First-principles data

trigonal HfW2Se8 (space group P-3m1) by rev-vdW-DF2 (remark: doubtful: the cell is unstable against strain in DFT) -> elastic constant C11 -30.06 GPa, elastic constant C12 145.8 GPa, elastic constant C13 16.47 GPa, elastic constant C33 22.43 GPa, elastic constant C44 -59.25 GPa
rhombohedral AuGa4Sb (space group R-3m) by PET-MAD-S 1.6 (machine-learned potential) -> elastic constant C11 73.18 GPa, elastic constant C12 43.04 GPa, elastic constant C13 54.87 GPa, elastic constant C33 118.5 GPa, elastic constant C44 -5.60 GPa
trigonal ZrMo2Se8 (space group P-3m1) by r2SCAN+D3(BJ) (remark: doubtful: the cell is unstable against strain in DFT) -> elastic constant C11 5.36 GPa, elastic constant C12 107.5 GPa, elastic constant C13 17.06 GPa, elastic constant C33 22.27 GPa, elastic constant C44 -36.51 GPa
trigonal PbSi5CGe5 (space group P3m1) by PET-OMAD-S (machine-learned potential) (remark: doubtful: it relaxed to a cell whose proportions differ from the given one's by over 8%) -> elastic constant C11 95.78 GPa, elastic constant C12 46.63 GPa, elastic constant C13 62.25 GPa, elastic constant C33 105.9 GPa, elastic constant C44 -30.97 GPa
Lu3O (space group P6322) by SevenNet-l3i5 (machine-learned potential) -> elastic constant C11 62.21 GPa, elastic constant C12 103.2 GPa, elastic constant C13 49.43 GPa, elastic constant C33 139.3 GPa, elastic constant C44 8.31 GPa
hexagonal close-packed Li by SevenNet-l3i5 (machine-learned potential) -> elastic constant C11 13.25 GPa, elastic constant C12 19.38 GPa, elastic constant C13 7.86 GPa, elastic constant C33 19.45 GPa, elastic constant C44 1.90 GPa
tetragonal Sr3Pb5O8 (space group I4mm) by SevenNet-l3i5 (machine-learned potential) -> elastic constant C11 37.88 GPa, elastic constant C12 72.09 GPa, elastic constant C13 17.67 GPa, elastic constant C33 28.59 GPa, elastic constant C44 9.63 GPa
BaLuTe2H (space group P4/mmm), on the lattice of BaLuTe2F by HSE06 (remark: doubtful: the differences between the cells may be largely numerical noise or rounding) -> elastic constant C11 96.53 GPa, elastic constant C12 21.75 GPa, elastic constant C13 7.78 GPa
ZrNbGa4 (space group P6/mmm) by PBEsol (remark: doubtful: the cell is unstable against strain in DFT) -> elastic constant C11 87.81 GPa, elastic constant C12 180.1 GPa, elastic constant C13 102.5 GPa, elastic constant C33 196.6 GPa, elastic constant C44 82.89 GPa
trigonal AgAu5Ga2Bi2 (space group P3m1) by PET-OMat-S (machine-learned potential) -> elastic constant C11 83.30 GPa, elastic constant C12 80.54 GPa, elastic constant C13 47.46 GPa, elastic constant C33 69.99 GPa, elastic constant C44 4.56 GPa
rhombohedral Ti2CoPtSi2 (space group R3m), on the lattice of Ti2CoNiSi2 by SevenNet-0 (machine-learned potential) (remark: doubtful: it relaxed to a cell whose proportions differ from the given one's by over 8%) -> elastic constant C11 266.0 GPa, elastic constant C12 179.6 GPa, elastic constant C13 206.1 GPa, elastic constant C33 232.1 GPa, elastic constant C44 -220.5 GPa
trigonal Ti2N2O (space group P-3m1) by PBEsol (remark: doubtful: the cell is unstable against strain in DFT) -> elastic constant C11 345.9 GPa, elastic constant C12 212.4 GPa, elastic constant C13 157.3 GPa, elastic constant C33 271.0 GPa, elastic constant C44 95.92 GPa
rhombohedral Cu2Se3 (space group R-3m) by rVV10 (remark: doubtful: the cell is unstable against strain in DFT) -> elastic constant C11 111.0 GPa, elastic constant C12 53.03 GPa, elastic constant C13 51.52 GPa, elastic constant C33 88.01 GPa, elastic constant C44 -76.70 GPa
rhombohedral CuSbSn (space group R-3m) by PET-OMat-S (machine-learned potential) (remark: doubtful: it relaxed to a cell whose proportions differ from the given one's by over 8%) -> elastic constant C11 73.74 GPa, elastic constant C12 56.93 GPa, elastic constant C13 64.37 GPa, elastic constant C33 60.26 GPa, elastic constant C44 20.78 GPa
CS2 (space group P42/mnm) by optPBE-vdW -> elastic constant C11 5.22 GPa, elastic constant C12 5.16 GPa, elastic constant C13 4.86 GPa, elastic constant C33 8.01 GPa, elastic constant C44 2.60 GPa
tetragonal TaZn (space group P4/nmm) by PET-OMat-S (machine-learned potential) -> elastic constant C11 163.8 GPa, elastic constant C12 140.8 GPa, elastic constant C13 81.89 GPa, elastic constant C33 181.8 GPa, elastic constant C44 -0.61 GPa
tetragonal Pd8CuNiIn6 (space group I4/mmm) by SevenNet-l3i5 (machine-learned potential) -> elastic constant C11 169.0 GPa, elastic constant C12 80.98 GPa, elastic constant C13 122.3 GPa, elastic constant C33 156.1 GPa, elastic constant C44 32.46 GPa
cubic CuZn7 (space group Fm-3m) by SevenNet-0 (machine-learned potential) -> elastic constant C11 97.74 GPa, elastic constant C12 72.09 GPa, elastic constant C44 -0.21 GPa
cubic Li2PbSn (space group F-43m) by SevenNet-0 (machine-learned potential) (remark: doubtful: the cell is unstable against strain in DFT) -> elastic constant C11 23.15 GPa, elastic constant C12 34.86 GPa, elastic constant C44 6.33 GPa
tetragonal AgBiTe2 (space group I-42d) by PET-OMat-S (machine-learned potential) (remark: doubtful: the cell is unstable against strain in DFT) -> elastic constant C11 36.18 GPa, elastic constant C12 29.95 GPa, elastic constant C13 30.96 GPa, elastic constant C33 41.46 GPa, elastic constant C44 -6.72 GPa
cubic Cu3As (space group Pm-3m) by PBEsol (remark: doubtful: the cell is unstable against strain in DFT) -> elastic constant C11 164.2 GPa, elastic constant C12 8.21 GPa, elastic constant C44 -5.99 GPa
GaAl4N2Sb3 (space group R3m) by PET-OMat-S (machine-learned potential) -> elastic constant C11 14.17 GPa, elastic constant C12 65.14 GPa, elastic constant C13 59.60 GPa, elastic constant C33 126.1 GPa, elastic constant C44 15.67 GPa
ZrMnIrGe (space group F-43m) by MACE-MPA-0+D3(BJ) (machine-learned potential) -> elastic constant C11 165.6 GPa, elastic constant C12 181.7 GPa, elastic constant C44 68.45 GPa
trigonal Ni8AuCuSn2 (space group P3m1) by MACE-MPA-0 (machine-learned potential) -> elastic constant C11 250.6 GPa, elastic constant C12 137.3 GPa, elastic constant C13 100.6 GPa, elastic constant C33 271.6 GPa, elastic constant C44 20.32 GPa